DFT results

When β-Ti is calculated with PBEsol, the density is 4.820 g/cm^3, the average distance from each atom to its closest neighbor is 2.777 Å, the cell length a is 3.207 Å and the average nearest-neighbor distance at the 8-coordinate Ti site is 2.777 Å. In experiments on it, the density is 4.35 g/cm³ (β, high-temperature phase, first solid formed on freezing) and a = 3.32 Å (β, bcc, above 880 C).

We ran PBEsol on LaLi2InO4 (C2/m) (at 10 GPa) and found that its density is 6.100 g/cm^3, its average distance from each atom to its closest neighbor is 2.079 Å and its average nearest-neighbor distance at the 6-coordinate In site is 2.183 Å.

When trigonal MgCdCa2O4 (P3m1) is calculated with PBE, the density is 3.785 g/cm^3, the average distance from each atom to its closest neighbor is 2.180 Å, the cell length a is 3.913 Å, the lattice constant c is 18.59 Å and the average nearest-neighbor distance at the 4-coordinate Ca site is 2.287 Å.

When defect chalcopyrite CdGa2Se4 (I-4) is calculated with PBE, the density is 4.988 g/cm^3, the average distance from each atom to its closest neighbor is 2.488 Å, the cell length a is 5.867 Å, the lattice constant c is 10.98 Å and the average nearest-neighbor distance at the 3-coordinate Se site is 2.531 Å. Experiment gives CdGa2Se4 (I-4) a density of 5.32 g/cm³ (defect chalcopyrite) and a = 5.743, c = 10.73 Å (defect chalcopyrite, 298 K).